| Crystal | Space group | System | Method | Result |
|---|---|---|---|---|
| ordered In$_{0.25}$Al$_{0.75}$As | Cm | (010) face, 6.1 Å film | HSE06@PBE | calculated smallest direct gap 1.007 eV |
| ordered Ga$_{0.6}$Al$_{0.4}$P$_{0.8}$As$_{0.2}$ | R3m | (11$\bar{2}$0) face, 7.9 Å film | DFT (PBE) | mean distance to the nearest neighbour 2.366 Å; distance between the film's outermost nuclei 6.673 Å; shortest distance between two atoms 2.343 Å |
| IrVO$_{4}$ | Cmmm | (100) face, 12.6 Å film | DFT (LDA) | surface energy 1.4 J/m2 |
| In3TeSeS | Cm, monoclinic | - | PET-MAD-S 1.6+D3(BJ) (machine-learned potential) | shear modulus (Hill average) 13.63 GPa; Young's modulus (Hill average) 34.57 GPa; Poisson's ratio (Hill average) 0.269 |